Simulation summary

formula & symmetry & case & method & remark & result \\
\hline
rutile MgF2 & P42/mnm & Hf on Mg's site, with the pure elements as reservoirs & hybrid DFT (HSE06) & a hybrid suits this metal reservoir poorly; not checked against measurements & formation energy ΔE$_{f}$ with the Fermi level at the center of the bandgap 0.09 eV; defect charge state q (E$_{F}$ at midgap) 2 e; defect formation energy of the +2 charge state for E$_{F}$ at the valence band edge -9.37 eV; defect formation energy of the +1 charge state for E$_{F}$ at the valence band edge -3.31 eV; defect formation energy of the 0 charge state for E$_{F}$ at the valence band edge 5.16 eV; defect formation energy of the -1 charge state for E$_{F}$ at the valence band edge 14.05 eV \\
tungstenite (tungsten(IV) sulfide) & P6$_{3}$/mmc, no. 194 & P$_{W}$ defect, using elemental reference phases for the atomic chemical potentials & r2SCAN+rVV10 with HSE06 band edges & not checked against measurements & formation energy ΔE$_{f}$ with the Fermi level at the center of the bandgap 4.93 eV; defect charge state q (E$_{F}$ at midgap) -1 e \\